Q: What does vdW-DF-cx give for monoclinic Cd3HgSn4S4 (No. 8) (+2% strain applied along the [001] axis)?
A: The mean density of states in a window of roughly ±0.4 eV centred on EF is 0.233 states/eV per atom.